DFT results

r2SCAN+rVV10 predicts that t-phase ZrO2 (P42/nmc) with 6.25% Lu (cation-site basis) and 1.56% compensating O vacancies (O-site basis) (epitaxially strained to the (111) plane of the polar phase at -2% biaxial strain, in its own lowest-energy orientation, single Zr30Lu2O63 SQS) has an effective coordination number of Lu of 7.6, a mean bond length of Lu of 2.277 Å, an effective coordination number of Zr of 6.7, a mean bond length of Zr of 2.150 Å, an effective coordination number of O of 3.4 and a mean bond length of O of 2.157 Å.